Calculated properties

Within revPBE, NaCl-type rubidium iodide is found to have an εs of 7. Experiment gives it a static permittivity of 4.94 (298 K, at 5 kHz). Within PBEsol, α-CsCl (Pm-3m) is found to have an εs of 8. Measurements on it find a static permittivity of 7.2 (table mostly at 300 K).